Computed values

Crystal; Space group; Functional; Real part of the relative permittivity at 633 nm; Imaginary relative permittivity (2nk) at 633 nm
orthorhombic BaCu₂Ga; Pmmn; r2SCAN; -5.6; 15
MgSc2TaN4; P2/m; r2SCAN; 2.1; 0.98